When SnTi₄C₃Ge₂ [P3m1, trigonal] is calculated with PET-MAD-S 1.6 (machine-learned potential), the volume is 17 Å³ per atom.
We ran PBEsol on ordered Cs₀.₅Na₀.₅O₄I [R-3m, rhombohedral] (remark: doubtful) and found that its mean NN distance is 1.952 angstrom.
When titanium molybdenum carbide (TiMo₃C₄) [C2/m, monoclinic] (+1% biaxial strain in (001), no Poisson relaxation) is calculated with PBEsol, the electronic density of states near the Fermi level (within about 0.2 eV) is 0.440 states/eV per atom, the E(ε) − E(0) is 4.736 meV atom⁻¹ and the mean in-plane stress σ_∥ (positive = tensile) is 7.841 GPa.
When tantalum zirconium carbide (Ta₂ZrC₃) [Immm, orthorhombic] is calculated with r²SCAN, the volume is 12 Å³ per atom.